Compound, Space group, Case, Functional, Volume [Å^3/atom]
cadmium mercury zinc selenide CdHgZn₂Se₄, No. 156, +1% isotropic strain within the (0001) plane, PBEsol, 26
Cd₂SeTe, No. 115, -2.4% isotropic strain within the (001) plane, PBEsol, 31
Sn3Ge4Se4Te3, R3m, +0.8% biaxial strain in the (0001) plane, SevenNet-0 (machine-learned potential), 28
strontium calcium nickel arsenide SrCaNi₄As₄, No. 12, -, SevenNet-0 (machine-learned potential), 17